Calculated properties

a missing oxygen atom with 2 added hydrogen atoms near the interface of SiO2 with the polar faces of GaN (2.5 Å into the amorphous SiO2 from interface 1, the Ga face, (0001), of GaN against SiO2) was studied in r2SCAN meta-GGA (remark: one site in one model; the defect moves or rebonds away from this site; the passivant doesn't stay bonded at the defect; not checked against measurements), where its binding energy (positive if bound) relative to 2 separate atoms of interstitial H 3.9 Å into the amorphous SiO2 (Fermi level at the VBM of GaN) equals -1.96 eV.